DFT results

- interstitial H in amorphous In-Hf oxide (In:Hf = 5:1): HISS (remark: a learned potential made the glass; not checked against measurements; only 7 of 18 sites gave a value; in r2SCAN it would probably ionise first at some sites; a larger cell would probably lower r2SCAN's barrier at some sites) standard deviation over sites of the lowest single-hop barrier (charge -1, from H on metal to a hydroxyl) 0.32 eV
- interstitial H in amorphous In-Sn-Zn oxide (In:Sn:Zn = 4:1:1): HISS (remark: a learned potential made the glass; not checked against measurements; only 5 of 18 sites gave a value; in r2SCAN it would probably ionise first at some sites; a larger cell would probably lower r2SCAN's barrier at most sites) standard deviation over sites of the lowest single-hop barrier (charge -1, from H on metal to a hydroxyl) 0.41 eV